Calculations on F interstitial in amorphous InGaZnO₄ (cooling rate 3 K/ps) (site occupied as fluoride at defect charge -1, In cations 2.15, 2.24 and 2.29 Å from F, electron chemical potential at the CBM, ½F₂ reference state) with DD-PBE0 (remark: a learned potential made the glass; not checked against measurements; one site in one model) yield a defect formation energy, q = -1 of -3.52 eV.

With transition-state theory on r2SCAN on r2SCAN+rVV10 geometries, we obtain for one N2 molecule in amorphous Al2O3 (remark: not checked against measurements; a learned potential made the glass; for the intact gas, which may also react with the glass; uncertain by an order of magnitude or more; a real film may be far more permeable; in some cells a lower path may be missing, or the gas is partly an ion, which semilocal DFT favours, or one of the path's saddles is unconfirmed, so the barrier may be too low, or the gas only turns or shifts at the saddle) a lg P at 25 °C (permeability P in mol/(m·s·Pa), dilute permeant, median over 5 cells) of -108.1, a lg P at 200 °C (permeability P in mol/(m·s·Pa), dilute permeant, median over 5 cells) of -74.1 and a lg P at 400 °C (permeability P in mol/(m·s·Pa), dilute permeant, median over 5 cells) of -56.9.

Calculations on single Re atom on freestanding monolayer 1H-MoS₂ with an O_S substitutional defect in the upper face with RPBE on r2SCAN+rVV10 geometries (remark: not checked against measurements) yield a trans-sheet penetration energy barrier measured from the deepest adsorption or binding site of 3.27 eV.

Calculations on boron-doped HfO₂, monoclinic P21/c polymorph, 12.5% cation-site substitution, 3.12% of O sites vacant as compensation (σ = 0, single SQS configuration, Hf₂₈B₄O₆₂) with HSE06 (remark: not checked against measurements) yield a mean high-frequency relative permittivity of 4.00.

Calculations on the reaction chain-C6* → CCCCC* + C* on Ru(10-15) (chain-C6: a chain of bare carbon atoms) with rev-vdW-DF2 (remark: not checked against measurements) yield a ΔE_rxn (species adsorbed separately) of -0.05 eV.

With PBE0-D3(BJ)//ωB97X-D3(BJ), we obtain for dissociative electron attachment to gas-phase SiH₂FCl yielding SiH₂Cl⁻ + F (remark: not checked against measurements) a thermodynamic threshold (T = 0 K) of 4.57 eV.

With rev-vdW-DF2//r2SCAN+rVV10, we obtain for acetylacetone (enol) adsorbed on Si(111), with one CH3 on each top Si atom (0.87 intact molecules per nm²) (remark: not checked against measurements) an adsorption energy (negative if bound) of -0.38 eV.

With ωB97M-V//ωB97X-D3(BJ), we obtain for the gas-phase dissociation AlCl(OiPr) → Al(OiPr) + Cl (remark: not checked against measurements) a bond dissociation energy at 0 K of 2.82 eV.

With r2SCAN + transition-state theory with r2SCAN vibrations, we obtain for Mo5Si3 in I4/mcm (stoichiometric crystal) (remark: this method missed its lab check on diffusion in compounds; a lower path may exist) an activation energy for net-transport (non-tracer) diffusion of Mo along the c axis at 300 °C of 3.24 eV, a log₁₀ of the c-axis Mo diffusivity for net mass transport (not the tracer diffusivity) in cm²/s at 100 °C of -44.7, a log₁₀ of the c-axis Mo diffusivity for net mass transport (not the tracer diffusivity) in cm²/s at 300 °C of -29.4, a log₁₀ of the c-axis Mo diffusivity for net mass transport (not the tracer diffusivity) in cm²/s at 400 °C of -25.2, a pre-exponential factor of the net-transport (non-tracer) diffusion coefficient of Mo along the c axis of 0.1 cm²/s and an activation volume ΔV* of the net-transport diffusion coefficient of Mo along c (not the tracer coefficient) of 0.43 atomic volumes.

With DD-r2SCAN, we obtain for a Co_Si center in 3C-CSi (ground-state configuration in each charge state) (remark: not checked against measurements) a relaxation volume in charge state 0 of 1.4 Å^3, a minimum dE_f/dε over defect orientations for biaxial tensile strain in the (001) plane, charge state 0 of -39 meV/%, a biaxial strain coefficient of the defect formation energy ((001) plane, tensile positive), highest value over all orientations, charge state 0 of -5 meV/%, a rate of change of the formation energy with uniaxial-stress tensile strain along [110], q = 0, lowest value over orientations of -21 meV/% and a strain derivative of the defect formation energy for uniaxial stress along [110] (tensile strain positive), charge state 0, maximum over defect orientations of -3 meV/%.

With r2SCAN-D4//ωB97X-D3(BJ), we obtain for the gas-phase dissociation CH2NHMe → NHMe + CH2 (parent molecule: methylaminomethyl radical) (remark: not checked against measurements) a bond dissociation energy at 0 K of 3.98 eV.

With HSE06 on r2SCAN geometries, we obtain for a Zn atom (bonded to 4 O; to 5 O without the defect; 2.20 Å from the defect) at an O vacancy (charge +2; the missing O was bonded to 1 In and 3 Zn; nearest metals Zn at 2.2 Å, In at 2.3 Å, Zn at 2.5 Å, Zn at 2.5 Å and Zn at 3.4 Å) in non-crystalline In–Ga–Zn oxide with [In]:[Ga]:[Zn] = 3:1:2 (remark: such values missed their lab check; a learned potential made the glass) a QCC C_Q for Zn-67 of 25.7 MHz.

Calculations on the band of the torsion of OH2 bonded to Zn (mixed with the bend of OH bonded to Zn; 4 modes per cell) on hydroxylated (101̄0) surface of wurtzite ZnO (3.0 terminal OH/nm², 3.0 bridging OH/nm², 3.0 H₂O/nm²) (lateral cell size 1.3 nm²) with PBEsol (remark: such values missed their lab check in r2SCAN+rVV10) yield an intensity-weighted ⟨ν̃_harm⟩ of 845 cm^-1.

With LAK + Landauer transport, we obtain for the Σ39 (752)[-111] symmetric tilt grain boundary in fcc Ir (remark: the same calculation in r2SCAN missed its lab check) a Sharvin-corrected specific resistance of 0.671 fΩ m², a ⟨R⟩, average electron reflection probability of 57.0 % and a ballistic Landauer conductance per unit area of 0.8503 ×10¹⁵ S/m².

Calculations on the gas-phase dissociative ionization e⁻ + TaF4(OSiMe3) → TaF3(OSiMe3)⁺ + F + 2 e⁻ with B2GP-PLYP-D3(BJ)//ωB97X-D3(BJ) (remark: not checked against measurements) yield a thermodynamic threshold (T = 0 K) of 12.38 eV.

Calculations on a C atom (bonded to 3 H and C) of intact adsorbed Si(nPr)Cl3 on pristine TiN (100) facet (surface concentration Γ = 0.86 nm⁻²) with r2SCAN ΔSCF on r2SCAN+rVV10 geometries (remark: not checked against measurements; at best metastable, as a reacted form is lower; a bond of the surface opens; the hole is probably overscreened in this small cell) yield a core-level C 1s binding-energy shift (relative to C bonded to 3 H and C in gaseous Si(nPr)Cl3, after adding the adsorbate-free surface's work function) of -2.04 eV and a final-state (screening) part of the C 1s shift (relative to C bonded to 3 H and C in gaseous Si(nPr)Cl3, after adding the adsorbate-free surface's work function) of -1.54 eV.

Calculations on the O⁻ + WH₂⁺ (rearranged) ion-pair channel of gas-phase W(O)H₂ under electron impact with PBE0-D3(BJ)//ωB97X-D3(BJ) (remark: not checked against measurements) yield a thermodynamic threshold (T = 0 K) of 14.34 eV.

Calculations on a single Al adatom at an A-type step on Al(111) with Ge in every other edge site with transition-state theory on PBEsol with r2SCAN+rVV10's prefactor (remark: the same calculation in r2SCAN+rVV10 missed its lab check on barriers; the adatom is metastable, as it's lower once it enters or rearranges the surface; the added element's arrangement is assumed; the prefactor is assumed, and may be tenfold off; only a scale, as the barrier is under 3 kT) yield a rate constant k(250 °C) per path for descent of the step by the exchange mechanism of 1.5e+11 s⁻¹ and a rate constant k(400 °C) per path for descent of the step by the exchange mechanism of 2.9e+11 s⁻¹.

Calculations on the [11̄0] step on the (110) surface of Si₂W (C11b structure, unreconstructed, one layer high, from the vicinal (1 1 -1) surface with terraces 7.8 Å wide, second lowest-energy edge termination in PBEsol at midway chemical potentials, whose least coordinated atom is Si with 5 neighbours, stoichiometric) with r2SCAN+rVV10 on rescaled PBEsol geometries (remark: such dipoles came out smaller than the few measured ones) yield a step-induced dipole moment μ per edge repeat (μ > 0 lowers the work function) of -0.299 D.

Calculations on the Cl_O defect in a-Ga-Zn-O (Ga/Zn = 5/1) (charge +1, as a chloride ion, with Cl bonded to Zn at 2.33 Å, Ga at 2.38 Å, Zn at 2.44 Å) with r2SCAN (remark: a learned potential made the glass) yield a highest harmonic LVM wavenumber of the defect in a rigid host of 316 cm^-1 and a Bader charge on that Cl atom of -0.66 e.

With r2SCAN, we obtain for D022 TaPd3 in I4/mmm (remark: not checked against measurements) a PDOS_Ta-s(EF)/ΣPDOS(EF) of 4 %, a Ta p contribution to the projected density of states at the Fermi level of 3 %, a Ta-d fraction of the projected DOS at the Fermi energy of 45 %, a PDOS_Pd-s(EF)/ΣPDOS(EF) of 6 %, a Pd p contribution to the projected density of states at the Fermi level of 10 % and a Pd-d fraction of the projected DOS at the Fermi energy of 31 %.

Calculations on a regular Si-Si bond + H near the SiO₂/Si(001) interface (model 3) (in the silicon, 1.6 Å away from interface 1) with HSE06 (remark: one site in one model; the passivant doesn't stay bonded at the defect; the defect moves or rebonds away from this site) yield a net spin polarization N↑ − N↓ in charge state -1 of 0.00 Bohr magnetons, a shortest interatomic distance from the H atom to a bonded neighbour, Si, charge state -1 of 1.457 Å and a Q(H) from IAO analysis, charge state -1 of -0.21 e.

Calculations on the F_O defect in a-In-Zn-O (In/Zn = 1/3) (EF at CBM, vs. ½F₂ and ½O₂, original O-site coordination: 1 Zn (2.02 Å) + 3 In (2.11, 2.11, 2.45 Å)) with HISS (remark: a learned potential made the glass; not checked against measurements; one site in one model) yield a defect formation energy, q = +1 of -0.95 eV.

With r2SCAN+rVV10, we obtain for Hf₀.₅Zr₀.₅O₂, tetragonal, S.G. P42/nmc, cation sites 12.5% Lu and 12.5% Ta (σ = 0, single SQS configuration, Hf₁₂Zr₁₂Lu₄Ta₄O₆₄) a mass density ρ of 8.808 g/cm³ and an effective phonon frequency of the polar modes of 223 cm^-1.